Calculated properties

HSE06 hybrid DFT predicts that a two-dimensional structure of Bi3SbTe6 (-3% biaxial strain in its plane) has a theoretical lowest direct bandgap of 1.597 eV. TPSS predicts that SnCdSTe (space group R3m) has a theoretical lowest direct bandgap of 1.355 eV. HSE06@PBE predicts that Mg2SiO4 (space group Fd-3m) (+2% uniaxial strain along [001]) has a theoretical lowest direct bandgap of 6.794 eV. In the lab, unstrained Mg2SiO4 (forsterite, olivine, Pnma) shows a band gap of 8.8 eV (approximate). PBE0@PBE gives ordered Ge0.3Si0.7 (space group Cm) (+1.5% shear strain between [001] and [010]) a theoretical lowest direct bandgap of 2.075 eV. GLLB-SC predicts that Ga2AlAs3 (space group P3m1) has a theoretical lowest direct bandgap of 1.424 eV. LDA+U gives Cd3S2Se (space group Imm2) a theoretical lowest direct bandgap of 0.597 eV. HSE06@PBE gives InAl2GaO6 (space group R3) (+0.75% shear strain between [1-100] and [0001]) a theoretical lowest direct bandgap of 5.116 eV. DFT-LDA gives cadmium selenide (space group P63mc) a theoretical lowest direct bandgap of 0.426 eV. In experiments on CdSe (hexagonal, P63mc), the band gap is 1.74 eV. B3LYP gives cubic STO (-1% uniaxial strain along [001]) a theoretical lowest direct bandgap of 3.912 eV. Experiment gives unstrained SrTiO3 (cubic perovskite, Pm-3m) a smallest direct gap of 3.75 eV. HSE06 hybrid DFT predicts that sodium hexafluoroyttrate (space group Fm-3m) has a theoretical lowest direct bandgap of 7.326 eV. PBE0@PBE gives Cs2IBr (space group R-3m) a theoretical lowest direct bandgap of 5.564 eV. PBE0@PBE gives hafnium disulphide (space group Fd-3m) a theoretical lowest direct bandgap of 2.236 eV.